DFT results

Crystal, Symmetry, Theory, Atomic volume [A^3/atom]
VAl, "Cmcm, no. 63", r²SCAN-L, 14.1
MoTaC₂, "P3m1, no. 156", LDA, 12.2